formula & space group & case & functional & result \\
\hline
rhombohedral Zr2Hf2N3 & R3m & -0.75% (10-10) biaxial strain & PET-OMAD-S (machine-learned potential) & strain-induced change in total energy 1.674 meV atom⁻¹; half-trace of the in-plane stress tensor (compression negative) -2.852 GPa \\
CsCl-type rhodium aluminide & - & - & PBEsol & stiffness matrix element C44 120.3 GPa; Voigt-Reuss-Hill Poisson ratio ν_VRH 0.297; polycrystalline P-wave velocity 6.500 km s⁻¹; aggregate shear-wave velocity VS 3.495 km s⁻¹; Debye temperature from elastic constants 492.5 K \\